We ran optB88-vdW on the (010) surface of Y2IrGe (P21/m) (8.2 Å film) and found that its work function is 3.8 eV.
We ran rMS-RPBEl on Zr₄Mg₅ (110) (#139) (film thickness 13.9 Å) and found that its work function is 3.5 eV.
When Nb₃Ti₃Ge₂Si (101̄0) (#189) (film thickness 5.9 Å) is calculated with r2SCAN+SOC, the work function is 3.9 eV.
When Mo₁₃V₂ (100) (#2) (film thickness 10.2 Å) is calculated with r2SCAN+SOC, the work function is 3.9 eV.
When PtGe₂ (110) (#58) (film thickness 16.9 Å) is calculated with DFT-r2SCAN, the work function is 4.4 eV.
We ran r2SCAN+SOC on RuMoHf₂ (110) (#123) (film thickness 11.4 Å) and found that its work function is 4.3 eV.
When Cu₂Ag (112̄0) (#164) (film thickness 5.4 Å) is calculated with SG4, the work function is 4.2 eV.
When the (11-20) surface of AuAg4In (P3m1) (7.4 Å film) is calculated with DFT (LDA), the work function is 4.5 eV.